Calculations on Ba2CeHgSe5 (Cmc21) with r2SCAN+rVV10 yield an average volume per atom of 29.8 Å³ per atom.
With DFT-r2SCAN, we obtain for Ga4MnTi (P4/mmm) an average volume per atom of 17.3 Å³ per atom.